## diamond (Fd-3m) with Te on 1.56% of the C sites (2.8×10²¹ cm⁻³), periodic array of neutral dopants, at the undoped r2SCAN lattice, site symmetry 3m, no spin-orbit coupling
TASK on r²SCAN geometries results
remark: not checked against measurements; another form is close in energy, and other methods may prefer it
computed ⟨E⟩ − E_v of the impurity band in the bandgap: 3.58 eV
computed lowest energy of the dopant-induced band in the gap, referenced to the top of the valence band: 3.06 eV
computed E_max(in-gap impurity band) − E_v: 3.82 eV
filling factor of the impurity band within the energy gap: 100 %
Te-projected weight of the in-gap impurity band: 35 %
contribution of the atoms neighboring Te to the in-gap impurity band: 32 %

## the reaction CH2NCCH* → CHCN* + CH2* on Al/Cu-terminated θ-CuAl2(101)
RPBE//rev-vdW-DF2 results
remark: not checked against measurements
reaction energy with each species adsorbed separately: -0.60 eV

## HF2⁻-mediated Si–N bond breaking in the SiF3-NHSiF3 cluster model of silicon nitride in water, microsolvated by 3 extra waters, 1 mol/L etchant, associative route, not the most favorable path found
PBE0-D3(BJ)/SMD//B3LYP-D4 results
remark: this method missed its lab check; ωB97M-V's Si-N barriers are far below those from measured etch rates
ΔG‡(25 °C, largest rise from reactants or any earlier minimum): 42.9 kJ/mol

## single H adatom on clean InP(110)
HSE06+D3(BJ)//r²SCAN+rVV10 results
remark: not checked against measurements
E_b of the adatom relative to the free atom (negative = bound): -1.988 eV

## pristine Ir(111), band of the twist of CH2 bonded to C and Ir (mixed with the rock of CH3 bonded to C; one mode per cell) at the reacting site after the step ZnEt* → Zn* + Et* (earlier: ZnEt2 dissociates at its bond to Et), lateral cell size 1.0 nm²
GGA-PBEsol results
remark: such values missed their lab check in r2SCAN+rVV10; the product may have lower forms
harmonic vibrational wavenumber ν̃: 856 1/cm

## monoclinic hafnia, Ta_Hf-Sr_Hf pair, charge 0, spin 1/2, about C1 symmetry, nucleus: Hf with 7 O at 2.03 to 2.23 Å, 3.09 Å from the atom with the most spin
HSE results
remark: the isotropic part lacks core polarization
isotropic hyperfine coupling constant of ¹⁷⁷Hf: -7.11 MHz
dipolar ¹⁷⁷Hf hyperfine coupling constant T (A∥ = a_iso + 2T): -0.33 MHz

## V_O+N near the 4H-SiC(0001)/Al2O3 interface, a-Al2O3, 0.8 Å from interface 1 with the Si-terminated (0001) face of 4H-SiC
r²SCAN results
remark: one site in one model; includes a wider rearrangement of the stack; the same calculation in HSE06 missed its lab check
thermodynamic charge-state transition energy (0/-1) measured from the valence band top of 4H-SiC: 0.57 eV

## AlAu (P2_1/m), C at a vacancy of Au near Au on Al's site, replacing one 2e Al atom whose nearest neighbor is Au at 2.59 Å, cell with β = 92°
RPBE results
remark: not checked against measurements; may depend on the cell's size
formation energy relative to that of interstitial C next to a vacancy of Al, vacancy on the 2e Al site whose nearest neighbor is Au at 2.59 Å: -0.72 eV

## wurtzite GaN (P63mc), Fe on Ga's site next to Ge on Ga's site, in its lowest form at each charge
DD-r²SCAN results
remark: its two charges lie on unlike sites or axes; not checked against measurements
(0/+1) CTL above the VBM: 2.58 eV
dε(+1/0)/dP, referenced to the VBM: 9 meV/GPa
pressure coefficient of E_C − ε(+1/0): 29 meV/GPa

## H_i in a-SnO2, sample mean
r²SCAN + transition-state theory results
remark: a learned potential made the glass; the activation energy is too high, to judge by measurements on In-Ga-Zn oxides
E_a from an Arrhenius fit of the defect diffusivity over 100–400 °C, charge state +1: 1.21 eV

## O-covered W(110) (0.50 ML, threefold sites, 2×1), surface W atom (bonded to 2 O and 10 W, and to O and Ru of the adsorbate; 1.0 Å below the adsorbate-free surface's top heavy atom; W-O 1.98 to 2.17 Å, W-W 2.76 to 3.37 Å, W-adsorbate O 2.13 Å, W-adsorbate Ru 2.59 Å) beside reacted RuO4 (split into O2Ru (on W) and 2 × O (on W)), surface coverage 0.88 nm⁻²
r²SCAN on r²SCAN+rVV10 geometries results
remark: other products may be lower
ground-state Bader charge of W: 1.06 e
q_Bader(W) with the core hole (hole charge included): 0.53 e

## elementary step SiH4* → SiH3* + H* on CoSi(100) (Co/Si termination, CH2CHCH2 precoverage 3.4 nm⁻²), simulation cell of 1.17 nm² in the surface plane
harmonic transition-state theory on r²SCAN+rVV10//rev-vdW-DF2 results
remark: the same calculation in rev-vdW-DF2 missed its lab check on clean surfaces' barriers; the layer rearranges into a higher form than its reference, and a lower one may exist; it may split as it lands; the slab's lower magnetic state isn't used
log10 k_fwd (s⁻¹) at 200 °C: 11.7
log10 k_fwd (s⁻¹) at 300 °C: 11.9
log10 k_fwd (s⁻¹) at 400 °C: 12.1

## zinc-blende SiGe (F-43m), Zn on Si's site, an ordered alloy, net spin 2 μB at charge 0 and 1 μB at charge -1
r²SCAN results
remark: the spin is unsure; depends on the cell's size
ΔQ in the one-dimensional configuration coordinate diagram (0/-1): 0.69 amu^½ Å
maximum atomic displacement between charge states 0 and -1: 0.02 Å

## an extra He atom in amorphous Ti42Si8N50, in one cell, at the highest saddle of the easiest endless path, with nearby atoms Ti 1.88, Ti 1.96, Ti 2.07 Å away
r²SCAN results
remark: a learned potential made the glass; no mode is imaginary here, as the unstable one also moves the host
vibrational frequency ν_min of He (lowest of 3 modes, fixed host): 473 1/cm
second-highest of the three vibrational frequencies of He in the frozen host: 569 1/cm
highest of the three He vibrational frequencies with host atoms fixed: 673 1/cm

## plasma-free ALD of Co from cobaltocene and N2O on Co(0001), doses: 10 Pa for 2 s then 100 Pa for 10 s, with 5 s purges
a mean-field microkinetic model on r²SCAN+rVV10//rev-vdW-DF2 (worse than guessing on published processes) results
remark: this model missed its lab check; the model has no sink for the precursor's carbon, so any that stays limits growth; no sign that the precursor is stable; saturation is unsure, as dense layers rebuild the surface
upper temperature limit of the ALD window (scanned from 50 to 400 °C): 400 °C

## 4H-SiC (P63mc) with Pb on 6.25% of the C sites (3.0×10²¹ cm⁻³), periodic array of neutral dopants, site beside 4 Si (hexagonal), at the undoped r2SCAN lattice, site symmetry 3m, no spin-orbit coupling
TASK on r²SCAN geometries results
remark: not checked against measurements; the structure may be peculiar to so small a cell; another form is close in energy, and other methods may prefer it; the doped cell is a semimetal
shift of the lowest VBM sublevel (doped − undoped): -0.351 eV
spectral weight in the lowest-energy level arising from valence band edge splitting: 70 %
change in energy with doping of the next-to-lowest level arising from valence band edge splitting: 3.573 eV
spectral weight carried by the second-lowest component of the split valence band maximum: 7 %

## clean α-Al2O3(0001), N atom (bonded to H and 2 C, and to Al of the surface) of intact adsorbed HNEtMe, surface coverage 0.73 nm⁻²
r²SCAN ΔSCF on r²SCAN+rVV10 geometries results
N 1s core-level binding energy (CLBE, from the surface's pre-adsorption vacuum level, aligned to one measured peak): 406.07 eV

## (101)-oriented TiO2/GeO2 superlattice in the rutile structure, alternating 2 and 2 cation planes, relaxed to zero stress, space group P21/c, ideal rutile axes, single-domain response at constant strain and 0 K
GGA-PBEsol results
remark: the same calculation in r2SCAN+rVV10 missed its lab check; undoped rutile TiO2 comes out much too soft
dielectric constant perpendicular to the layers from a finite difference between ±1 MV/cm: 25.2
ΔP_⊥ at an out-of-plane field of 1 MV/cm: 2.14 μC/cm²
W_st (1 MV/cm, E ⊥ layers): 1.07 J/cm³

## a shorted capacitor of polar (Pca21) Hf0.5Zr0.5O2 (001) between O-ended RuO2(100) electrodes, 8 cation planes thick, ordered alloy, rutile RuO2 strained to fit the film, abrupt single-domain model, polarization counted from cubic fluorite, with 1/2 O removed and 1/2 F added for each outermost cation at its top interface, polarized away from the top interface
PBEsol on r²SCAN+rVV10 geometries results
remark: not checked against measurements; an energy is sensitive to spin; the reference film became distorted at an interface; includes any change in the interface's reconstruction
energy change from the stoichiometric interface (relative to O2 and F2 at 0 K, uncorrected): -1.56 eV per O replaced

## HI* → H* + I* on CH2CHCH2-precovered Mo(110) (2.7 CH2CHCH2/nm²), simulation cell of 1.12 nm² in the surface plane
optB88-vdW//rev-vdW-DF2 results
remark: the same calculation in rev-vdW-DF2 missed its lab check on clean surfaces' barriers
activation barrier relative to the adsorbed reactant: 0.30 eV
transition-state energy relative to the separately adsorbed products: 2.77 eV

## amorphous InGaO_x (In/Ga = 2/1), In atom (bonded to 4 O; to 5 O without the defect; 2.53 Å from the defect) at an O vacancy holding one H (charge +1; as H on metal; the missing O was bonded to 4 In; nearest metals In at 2.2 Å, In at 2.2 Å, In at 2.5 Å, In at 2.6 Å and Ga at 3.6 Å)
LAK on r²SCAN geometries results
remark: such values missed their lab check, which had only other elements; a learned potential made the glass; the sign means little, as η is near 1
QCC C_Q for In-115: 259 MHz

## amorphous InZnO_x (In/Zn = 5/1), In atom (bonded to 5 O at 2.07 to 2.37 Å), defect-free, melt-quenched sample 4
r²SCAN results
remark: such values missed their lab check, which had only other elements; a learned potential made the glass
QCC C_Q for In-115: -191 MHz
quadrupolar asymmetry: 0.77

## Ru(acac)2 adsorbed on Al-terminated RuAl(100) precovered with 7.4 Al per nm², 1.61 nm² cell, acac: acetylacetonate
rev-vdW-DF2 results
remark: this method missed its lab check on clean surfaces; it binds differently on the clean surface
change in adsorption energy relative to the clean surface (positive = weaker binding): -0.01 eV

## gaseous CrO2(OEt), name: ethoxodioxochromium
ωB97M-V//ωB97X-D3(BJ) results
remark: not checked against measurements
EA_ad: 2.68 eV